DFT results

r²SCAN run on SnTiO3 (R-3c) finished: hole eff. mass (directional harmonic avg.) = 0.440 m_e, median ħω of optical transitions = 4.967 eV
GLLB-SC run on PS3F (Pc, No. 7) finished: hole eff. mass (directional harmonic avg.) = 1.565 m_e
r²SCAN run on MgGeS3 (C2/c, No. 15) finished: hole eff. mass (directional harmonic avg.) = 1.149 m_e
PBEsol run on TlMgSbBr6 (P-31m, No. 162) (remark: doubtful: it relaxed to a cell whose proportions differ from the given one's by over 8%) finished: hole eff. mass (directional harmonic avg.) = 1.479 m_e, Voigt–Reuss–Hill shear modulus = 3.75 GPa, isotropic Young's modulus in the Voigt–Reuss–Hill (VRH) scheme = 9.92 GPa, highest Γ-point phonon frequency of the simulation cell = 278.7 1/cm, energy relative to the ordered P312 structure = 33.30 meV/atom, Poisson's ratio (Voigt–Reuss–Hill average) = 0.322